With HSE03, we obtain for MgYCu2 (P4/mmm, No. 123) a calculated E_gap of 0.00 eV.
Calculations on In3GaAlN5 (Cm, No. 8) (at 4 GPa) with DFT-HSE06 yield a cell volume per atom of 13.1 Å3/atom.
With B1WC, we obtain for ScIn2AlN4 (Cmmm, No. 65) a calculated min. direct gap of 2.077 eV.
With MACE-MPA-0 (machine-learned potential), we obtain for ScCo2Ag (P4/mmm) a second-order elastic constant C44 of 82.41 GPa, a Poisson's ratio (Voigt–Reuss–Hill average) of 0.331, a polycrystalline longitudinal sound velocity of 5.015 km/s, a S-wave velocity of the polycrystalline material of 2.521 km/s and a ΘD (elastic) of 344.8 K.
With r²SCAN-L, we obtain for Mg2GaSi (Amm2, No. 38) a cell volume per atom of 18.9 Å3/atom.
Calculations on HfZrTiS6 (P3m1, No. 156) with HISS yield a calculated E_gap of 1.52 eV.
With DFT-PBEsol, we obtain for SnPb2ZnSeTe3 (Pm) a S-wave velocity of the polycrystalline material of 1.565 km/s and a ΘD (elastic) of 166.0 K.
Calculations on Cu3AsTe2Se2 (C2, No. 5) (+3% uniaxial strain along [001], other dimensions held) with HSEsol+SOC yield a calculated E_gap of 0.00 eV.